Simulation summary

We ran DFT-HSE06 on a (100) slab of KGaF4 in I-4m2 (14.9 Å film) (remark: doubtful: the result may owe much to the strain of another method's geometry) and found that its theoretical minimum direct band gap is 7.058 eV. We ran DFT-r2SCAN on a (11-20) slab of CoAgCu2 in P-6m2 (3.9 Å film) and found that its total magnetic moment per atom is 0.46 μB per atom. We ran DFT-PBE on Hf substituting for Zr in Ba2ZrTaO6 in Fm-3m (1 in 4) (remark: doubtful) and found that its density of states N(E) averaged over approximately EF ± 0.4 eV is 0.179 states/eV per atom. We ran PET-OMat-S (machine-learned potential) on a neutral In interstitial (In(i)) in ScInO3 in R32 (40-atom cell, from the pure elements) and found that its formation energy is 5.58 eV. When a neutral Nb antisite on the Hf site (NbHf) in HfNb3Al2C2 in P3m1 (32-atom cell) is calculated with DFT-PBE, the density of states N(E) averaged over approximately EF ± 0.4 eV is 0.367 states/eV per atom. When a (11-20) slab of CrZnTe2 in R-3m (3.9 Å film) is calculated with DFT (LDA) (remark: not the ground state; doubtful: it includes the strain energy of another functional's geometry), the surface formation energy is 0.60 J/m^2. We ran PBE+D3(BJ) on a two-dimensional crystal of PtS2 in P-3m1 (2 layers) and found that its electron affinity is 4.78 eV. When TiVGeSi3 in C2 is calculated with PET-MAD-S 1.6 (machine-learned potential), the lowest zone-center optical phonon frequency (negative if imaginary) is 156.0 1/cm.